Task: estimate the LAK result for IrAg2Co3 (P2/m, no. 10).
Answer: magnetic moment per atom 1.19 μB per atom

Q: What does r2SCAN+D3(BJ) give for Ti2CuAl3 (R-3m, no. 166) (+0.75% biaxial strain in the (11-20) plane)?
A: The magnetic moment per atom is 0.30 μB per atom.